DFT results

With HSE06, we obtain for a substitutional Fe impurity at the Si site (FeSi) in 3C-silicon carbide (3C polytype, charge +2, spin 1, about Td symmetry, nucleus: Si with 4 C at 1.88 to 1.89 Å, 4.37 Å from the atom with the most spin, mean of 6 alike) (remark: may be spin-contaminated; the isotropic part lacks core polarization) an isotropic ²⁹Si hyperfine coupling a of -0.77 MHz and an axial ²⁹Si hyperfine coupling b (A∥ = a + 2b) of -0.25 MHz. Calculations on a C substitutional next to an In substitutional (CSi–InSi) in silicon-I (charge 0, spin 1/2, about Cs symmetry, nucleus: Si with 4 Si at 2.36 Å, 3.78 Å from the atom with the most spin, mean of 2 alike, the higher in isotropic coupling's size of 2 such) with DD-PBE0 on HSE06 geometries (remark: the cell is far too small for this state; the isotropic part lacks core polarization) yield an isotropic ²⁹Si hyperfine coupling a of -3.10 MHz and an axial ²⁹Si hyperfine coupling b (A∥ = a + 2b) of -3.13 MHz.